Calculated properties

bare Mo(110), surface Mo atom (bonded to 10 Mo, and to C and Mo of the adsorbate; 0.1 Å above the adsorbate-free surface's top heavy atom) beside intact adsorbed Mo(C6H6)2, coverage 0.89 per nm² by r2SCAN on r2SCAN+rVV10 geometries (remark: partly dissociated, with a bond stretched by over 18%; at best metastable, as a reacted form is lower) -> net Bader charge of the molybdenum atom in the ground state 0.13 e, Bader atomic charge q(Mo) in the core-hole final state, hole charge counted -0.33 e